Simulation summary

AlRe$_2$Y$_2$Sb(010) surface in Amm2, no. 38, thickness t = 6.3 Å
functional: DFT-PBEsol
work function: 3.91 eV

ordered CoGe$_{0.5}$Si$_{0.5}$(100) surface in P2$_1$, no. 4, thickness t = 4.5 Å
functional: PW91
work function: 4.43 eV

hcp cadmium metal(0001) surface, thickness t = 7.9 Å
functional: DFT-r2SCAN
work function: 4.06 eV
expt.: Cd (P63/mmc): work function 4.1 eV (average value)

TiCrO4 in Cmmm, (100) surface, 12.7 Å film
functional: optB88-vdW
work function: 6.44 eV

SnInAu(110) surface in C2/m, no. 12, thickness t = 10.7 Å
functional: DFT-PBE
work function: 4.11 eV

LuNi2B2C in I4/mmm, (100) surface, 3.5 Å film
functional: DFT-PBE
work function: 4.52 eV

NiPtFe$_2$(110) surface in Pmmm, no. 47, thickness t = 8.5 Å
functional: DFT-PBEsol
work function: 5.12 eV

NiPdSi$_2$(001) surface in P2$_1$/m, no. 11, thickness t = 11.7 Å
functional: DFT (LDA)
work function: 4.77 eV

(100) AlBr4Li surface in Cmmm, 4.2 Å thick
functional: PW91
work function: 5.98 eV

ThCr2Si2-type Rh$_2$BaAs$_2$(101) surface in I4/mmm, no. 139, thickness t = 7.7 Å
functional: rev-vdW-DF2
work function: 3.74 eV

tellurium (Te), (0001) surface slab, approximately 8 Å thick
functional: DFT-PBE
work function: 4.90 eV

RuAg(11$\bar{2}$0) surface in P$\bar{6}$m2, no. 187, thickness t = 4.0 Å
functional: RPBE
work function: 4.20 eV